Simulation summary

crystal; theory; zz component of the Mn electric-field-gradient tensor in its principal axis system [×10²¹ V/m²]; EFG asymmetry parameter η at the Mn site; size of the Mn NMR quadrupolar coupling C_Q [MHz]; highest zero-field quadrupole resonance frequency of the Mn nuclei [MHz]; zz component of the Ti electric-field-gradient tensor in its principal axis system [×10²¹ V/m²]; EFG asymmetry parameter η at the Ti site
perovskite MnTiO3; r2SCAN+U; -3.40; 0.31; 27.1; 7.98; 1.42; 0.05